[TASK on r2SCAN+rVV10 geometries] wurtzite-type Al₀.₆₇Sc₀.₃₃N(0001) capacitor with Ti-terminated TiN(111) electrodes at zero bias, 8 cation planes thick, ordered alloy with zigzag chains of the rarer cation, rock-salt TiN strained to fit the film, abrupt single-domain model, with Pt in place of the metal of the electrode's first plane at its top interface, polarized toward the top interface (remark: not checked against measurements; the electrode is strained by up to 5.6%; an electrode reconstructed): out-of-plane electric field E_z inside the film (negative if antiparallel to P) = 10.5 MV/cm
[r2SCAN+rVV10//rev-vdW-DF2] the reaction Mo(NH2)(PF3)* → Mo(NH2)* + PF3* on Mo/N-terminated β-Mo2N(001) (remark: this method puts whole depositions too far uphill): energy change of the surface reaction, each species adsorbed on its own = 0.38 eV
[r2SCAN ΔSCF on HSE06 geometries] amorphous SiO₂ with a monoclinic HfO₂(001) overlayer, O atom (bonded to 2 Si at 1.59 to 1.60 Å with an angle of 155°; 2.5 Å from the defect's centre; 2.1 Å into the amorphous SiO2 from the interface) at interstitial H (charge -1; 4.1 Å into the amorphous SiO2 from the interface) in a stack (remark: atoms' shifts narrowly missed their lab check; one small model of the interface): O 1s chemical shift relative to the same atom in the absence of the defect = -0.51 eV
[r2SCAN+rVV10] initially clean cubic TaN(100) with 1.3 nm⁻² of N replaced, each by 2 O, 0.77 nm² cell (remark: a rebuilt layer, which a real surface needn't reach; r2SCAN+rVV10's magnetism here may be an artefact; the starting surface has a lower form): no. of broken back bonds (whole cell) = 22
[GGA-PBEsol] GeTe (R3m), polar rhombohedral structure, in tension along [2-1-10], other stresses relaxed (remark: the same calculation in r2SCAN missed its lab check; in r2SCAN an instability sets in before the peak): ideal tensile strength σ_ideal at the first Cauchy stress maximum = 8.73 GPa
[GGA-PBEsol] wz-Al₀.₆₇Sc₀.₃₃N alloyed with As at an anion fraction of 8.33%, stress-free, one quasi-random Al32Sc16N44As4 cell, lowest unconstrained path found for polarization reversal in 48 formula units (remark: not checked against measurements): barrier height for polarization switching = 54.9 meV per formula unit
[LAK on r2SCAN geometries] amorphous In-Ga-Zn oxide (In:Ga:Zn = 2:1:2), O atom (bonded to 2 In and 1 Ga; 2.88 Å from the defect) at interstitial H (charge +1; as a hydroxyl; nearest metals Zn at 2.5 Å, Zn at 2.5 Å, Ga at 2.5 Å, In at 2.7 Å and In at 3.2 Å) (remark: such values missed their lab check; a learned potential made the glass): ¹⁷O NMR quadrupolar coupling parameter C_Q = 3.94 MHz
[ωB97M-V/SMD//B3LYP-D4] first transition state in the aqueous cleavage of the Si-O bond of Si(OH)3-OH by water (helped by ethylenediamine), 3 further explicit waters, etchant at 1 mol/L, associative path; at this point: Si-O forms and H transfer: Si-O Wiberg bond order (bond to the leaving group) = 0.73, IAO charge on the central Si atom = 1.87 e, charge of the departing O atom in the intrinsic atomic orbital basis = -0.93 e, Si-O WBO (bond being formed) = 0.34
[r2SCAN ΔSCF] aluminum arsenide (AlAs), H-Be pair (Hᵢ–Be(Al)), charge 0, atom: Be with 3 As at 2.23 Å, part of the defect (remark: such values missed their lab check, which had only other elements; one k-point can split like atoms by about 0.3 eV; functionals differ on Be's initial-state shifts; less sure, as charge may have moved towards the hole): final-state component of the Be 1s CLS (vs. Be_Al with q = -1) = 0.20 eV
[r2SCAN+rVV10//rev-vdW-DF2] surface-bound CN on the (100) facet of rhodium, 1.16 nm² cell: E_f/adsorbate (mean) at 13.8 per nm², gas references CH₄, NH₃ and H₂ = 3.35 eV
[B3LYP-D4/C-PCM with 12 explicit outer waters] [AsO₃(C₂H₃O₂)]²⁻(aq), tetrahedral, singlet, ligand bound by 1 carboxyl O; ligand, in any protonation state: acetate: average As–O bond distance for coordinated carboxy groups = 1.853 Å, ⟨r(As–O_oxo)⟩ = 1.678 Å, count of donated hydrogen bonds to outer-sphere water = 0.00, number of H-bonds accepted by the solute from the outer waters = 9
[harmonic transition-state theory on r2SCAN+rVV10//rev-vdW-DF2] surface Si₃H₈ splitting into SiH₃SiH₂ and SiH₃, all adsorbed, on Co/Si-terminated CoSi(100) precovered with 3.4 CH₂CHCH₂ per nm², 1.17 nm² cell (remark: the same calculation in rev-vdW-DF2 missed its lab check on clean surfaces' barriers; the layer rearranges into a higher form than its reference, and a lower one may exist; it may split as it lands; the barrier may be far too high, as the path may not begin at the reactant's lowest pose; a lower path, on which other bonds change too, may exist; the slab's lower magnetic state isn't used): lg(k_fwd/s⁻¹) at 200 °C = -15.0, lg(k_fwd/s⁻¹) at 300 °C = -10.4, lg(k_fwd/s⁻¹) at 400 °C = -7.1
[HSE] N_O substitutional defect near the SiO₂/Al₀.₂₅Ga₀.₇₅N interface, polar-face model, 2.2 Å into the amorphous SiO2 from interface 1, the metal face, (0001), of Al0.25Ga0.75N against SiO2, at a site bonded to 2 Si (remark: one site in one model; this method missed its lab check): energy of the +1/0 transition level relative to the valence-band edge of Al₀.₂₅Ga₀.₇₅N = 1.25 eV, E_C − E_t (+1/0, Al₀.₂₅Ga₀.₇₅N) = 2.47 eV, +1/0 trap level above the valence band edge of amorphous SiO₂ = 2.25 eV, thermodynamic transition level (+1/0), energy below the conduction band minimum of amorphous SiO₂ = 5.22 eV
[r²SCAN] magnesium oxide (MgO), vacancy-B pair (VO–BMg), charge +1, Cs symmetry, atom: the defect's B, with 2 O and 3 Mg as neighbours: on-site force constant along the stiffest axis (all other atoms fixed) = 28.9 eV/Å², middle eigenvalue of the on-site force-constant matrix with all other atoms held fixed = 23.3 eV/Å², on-site force constant along the softest direction (all other atoms fixed) = 10.2 eV/Å²
[r²SCAN] one sulfur atom introduced into the amorphous TaN structure, in one cell, at the highest saddle of the easiest endless path, with nearby atoms N 1.65, Ta 2.42, Ta 2.59, Ta 2.60, Ta 2.67, Ta 2.86, Ta 3.05, Ta 3.07 Å away (remark: a learned potential made the glass; no mode is imaginary here, as the unstable one also moves the host): sulfur vibrational wavenumber in the fixed host (lowest of three modes) = 174 cm-1, rigid-host ν_vib(S) for the middle of the three modes = 345 cm-1, highest of the three local vibrational mode (LVM) frequencies of S in the frozen host = 483 cm-1
[r2SCAN + one-dimensional multiphonon theory with HSE06 coupling] monoclinic HfO₂ (P2₁/c, No. 14), Si-C pair (SiHf–CO), on the O site with 4 Hf neighbours at a mean 2.20 Å, net spin 0 μB at charge 0 and 1 μB at charge -1 (remark: it has rearranged away from the named sites; one charge is never the lowest (negative U); a lower electronic state was found; one vibration describes it poorly; the host also self-traps holes; other routes probably dominate; such values missed their lab check badly, and real capture can be far faster): direct multiphonon hole capture cross-section at 300 K, charge state -1 = 9.9e-16 cm²
[r2SCAN+rVV10] W on Hf's site near the interface of amorphous HfO2 on monolayer WS2, 5.7 Å into the amorphous HfO2 from interface 1, at a site bonded to 6 O (remark: one site in one model; shallow levels aren't counted): stable defect charge at E_F = E_V of 1L-WS₂ = 2 e, stable charge state with the Fermi level at the conduction band minimum of monolayer WS₂ = 1 e
[LAK on r2SCAN geometries] amorphous InGaZnO₄ generated with a cooling rate of 3 K/ps, O atom (neighbours In at 2.18 Å (which has 5 O), In at 2.23 Å (4 O), In at 2.23 Å (5 O), In at 2.25 Å (6 O); 2.77 Å from the defect) at an O vacancy holding one H (charge 0; as H on metal; the missing O was bonded to 2 In and 1 Zn; nearest metals In at 1.9 Å, In at 2.1 Å, Zn at 2.1 Å, Ga at 3.3 Å and Zn at 3.4 Å) (remark: not checked against measurements; a learned potential made the glass; it may ionize in a larger cell; this form is never the stable one in HSE06): isotropic ¹⁷O hyperfine constant a_iso = -143 MHz, ¹⁷O hyperfine tensor eigenvalue closest to zero = -129 MHz, oxygen-17 principal hyperfine parameter A of intermediate magnitude = -130 MHz, ¹⁷O hyperfine principal value (largest in magnitude) = -168 MHz
[r2SCAN+rVV10] one Cd atom on a free-standing trigonal-prismatic (1H) MoSe₂ monolayer missing one Se atom from its upper face, at the transition state for passing through: energy penalty for distorting the sheet = 5.28 eV
[HSE] NH-decorated oxygen vacancy close to the a-SiO₂/a-InGaZnO₄ interface in model 2, 1.3 Å into the amorphous InGaZnO4 from interface 2 (remark: one site in one model; the passivant doesn't stay bonded at the defect; the defect moves or rebonds away from this site): spin-only total magnetic moment of the supercell, charge state +5 = 1 μ_B, largest atomic Hirshfeld spin population, on N, charge state +5 = 0.53 μ_B
[r2SCAN+rVV10] non-crystalline GeSe₂, reaction Ge-Se + NH3 → Ge-NH2 + H-Se of one molecule with one Ge-Se bond, at one 2.35 Å bond picked as typical, with the attacked Ge bonded to 4 Se, and the leaving Se to 2 Ge at an angle of 107° to the bond, before the molecule comes (remark: a learned potential made the glass): Bader charge on the attacked Ge atom = 0.99 e, net Bader charge on the departing Se = -0.47 e
[r²SCAN] amorphous gallium zinc oxide with an atomic Ga:Zn ratio of 1:1, Zn atom (bonded to 4 O; 2.75 Å from the defect) at interstitial H (charge +1; as a hydroxyl; nearest metals Zn at 2.4 Å, Zn at 2.4 Å, Zn at 2.6 Å, Ga at 2.7 Å and Zn at 2.7 Å) (remark: not checked against measurements; a learned potential made the glass; includes a lasting rearrangement of the glass; without the cell's charged background, about 0.2 eV higher per unit of positive charge; with the core hole its sign may differ): initial-state ΔBE(Zn 1s) vs. the Zn mean in the defect-free film = 0.04 eV, initial-state ΔBE(Zn 1s) vs. the same atom without the defect = 0.05 eV
[PBEsol on HSE06 geometries] β-phase Ga₂O₃(2̄01) with an amorphous Al₂O₃ overlayer, interstitial H (charge +1; 0.1 Å into the amorphous Al2O3 from the interface; nearest its centre are H at 0.0 Å, O at 1.0 Å and O at 2.1 Å) in a stack (remark: atoms' shifts narrowly missed their lab check; one small model of the interface; the glass has partly ordered): initial-state O 1s binding energy shift due to the defect, for a single atom 1.0 Å from the defect centre = 2.00 eV, initial-state O 1s binding energy shift due to the defect, for a single atom 2.1 Å from the defect centre = 0.77 eV, initial-state Ga 2p binding energy shift due to the defect, for a single atom 2.3 Å from the defect centre = 0.72 eV, initial-state Ga 2p binding energy shift due to the defect, for a single atom 2.4 Å from the defect centre = 0.54 eV, initial-state Ga 2p binding energy shift due to the defect, for a single atom 2.5 Å from the defect centre = 0.72 eV, defect-induced chemical shift of the oxygen 1s binding energy (initial state, one atom, lower-valued of 2 environments at 2.7 Å from the defect centre) = 0.36 eV
[r2SCAN on r2SCAN+rVV10 geometries] low-density non-crystalline SiO₂, reaction Si-O + HCl → Si-Cl + H-O of one molecule with one Si-O bond, at one 1.62 Å bond picked as typical, with the attacked Si bonded to 4 O, and the leaving O to 2 Si at an angle of 129° to the bond (remark: the same calculation in r2SCAN+rVV10 missed its lab check on reaction energies; the glass is a bond-switching model): energy of reaction from the separated gas molecule and glass, negative when energetically favored = 1.22 eV